DFT results

Task: estimate the r²SCAN+D4 result for HgICl (Pmmn).
Answer: energy cost of exfoliation per unit area (ΔE_exf) 11.9 meV/Å²